According to DFT-r2SCAN, CuNi<sub>3</sub>Ca<sub>2</sub> (space group R-3m) (element: H) has an average binding energy of inserted H of 0.51 eV. At the DFT-r2SCAN level, calcium magnesium silicide (CaMgSi) (space group Pnma) (element: H) shows an average binding energy of inserted H of 0.02 eV. According to DFT-r2SCAN, InNi<sub>4</sub>Mg (space group F-43m) (element: H) has an average binding energy of inserted H of 0.12 eV. According to DFT-r2SCAN, InCu<sub>2</sub>Y<sub>2</sub> (space group P4/mbm) (element: H) has an average binding energy of inserted H of 0.69 eV.